Simulation summary

r2SCAN meta-GGA gives an In atom (with a share of the trapped electrons; neighbours O at 2.14, 2.29 and 2.37 Å; H at 2.16 Å; nearest metal In at 2.96 Å; 1.62 Å from the defect) at an O vacancy holding one H (charge -1; as H on metal; the missing O was bonded to 3 In; nearest metals In at 1.6 Å, In at 2.1 Å, In at 2.2 Å, Ga at 2.9 Å and Ga at 3.5 Å) in amorphous InGaZnO4 quenched at 3 K/ps (remark: not checked against measurements; a learned potential made the glass; metals trap two of the electrons, and in HSE06 such forms are almost never as stable as charge +1; without the cell's charged background, about 0.2 eV higher per unit of positive charge; with the core hole its sign may differ) an initial-state In 1s core-level binding energy shift relative to the In average in the defect-free film of 0.23 eV and an initial-state In 1s core-level binding energy shift relative to the same atom in the defect-free structure of 0.10 eV.